Calculated properties

Within TASK, interstitial H near the interface of Al2O3 on As-terminated GaAs(001) (4.4 Å into the amorphous Al2O3 from interface 1, the upper As-terminated (001) face of GaAs against Al2O3, bonded to 1 O at charge +1, bonded to 1 Al at charge -1) (remark: one site in one model; one charge is only metastable; its depth differs with its charge; the same calculation in HSE06 missed its lab check) is found to have a +1/-1 trap level above the GaAs valence band edge of -0.08 eV.